Computed values

Compound & Symmetry & System & Method & Remark & Surface energy [J/m²] \\
\hline
YHfPt6 & R-3m & (0001) surface & DFT (r2SCAN) & - & 1.7 \\
LaO$_{7}$SbSnSr & Imma & (101) slab & DFT (r2SCAN) & may be polar & 1.5 \\
MgAl2Te4 & I-42m & (101) surface & r2SCAN+rVV10 & - & 0.5 \\
BiO$_{6}$SbSc$_{2}$ & R3 & (01-12) slab & DFT (r2SCAN) & may be polar & 0.9 \\
FeMn$_{3}$ & Pmmm & (012) slab & DFT (r2SCAN) & - & 1.9 \\
NaTe$_{2}$ & I4/mcm & (101) slab & DFT (r2SCAN) & - & 0.1 \\
CeNi$_{3}$ & Pmma & (012) slab, ISPIN = 1 & r2SCAN+rVV10 & - & 1.9 \\
β-BrHfN & - & (0001) slab & DFT (r2SCAN) & - & 0.0 \\
Bi$_{2}$PdPtSb$_{2}$ & P2$_{1}$ & (010) slab & DFT (r2SCAN) & - & 0.6 \\
OV$_{3}$ & C2/m & (20-1) slab & DFT (r2SCAN) & - & 2.4 \\
BaO$_{6}$SrTi$_{2}$ & R3m & (11-26) slab & DFT (r2SCAN) & - & 1.4 \\
eta carbide (CFe$_{2}$) & - & (011) slab & DFT (r2SCAN) & - & 1.7 \\
BCoRe & Pnma & (112) slab, ISPIN = 1 & DFT (r2SCAN) & - & 2.9 \\
AuClMg$_{2}$O$_{2}$ & R-3m & (0001) slab & DFT (r2SCAN) & - & 0.4 \\
AlHf$_{2}$W$_{3}$ & P6$_{3}$/mmc & (10-10) slab & DFT (r2SCAN) & - & 2.9 \\
CuO$_{6}$P$_{2}$ & C2/c & (100) slab & r2SCAN+U+rVV10 & - & 0.2 \\